Calculated properties

[r2SCAN] InBNP (space group P3m1), (11-20) surface, 10.1 Å film: calculated lowest direct bandgap = 0.570 eV